Computed values

Q: What does r2SCAN on HSE06 geometries give for Te on P's site next to a vacancy of P in zinc-blende GaP (F-43m) (charge +1, spin 1/2, about C1 symmetry, nucleus: P with 4 Ga at 2.35 to 2.43 Å, 5.78 Å from the atom with the most spin) (remark: this charge is never the stable one; the isotropic part lacks core polarization)?
A: The isotropic ³¹P hyperfine coupling constant is 123 MHz and the anisotropic part of the ³¹P hyperfine tensor, (A∥ − a$_{iso}$)/2 is 7.95 MHz.